r2SCAN run on Sc4SiAsS2 (P2/m), neutral Si vacancy (VSi), supercell size: 32 atoms, reference: pure elements finished: defect formation energy = 1.82 eV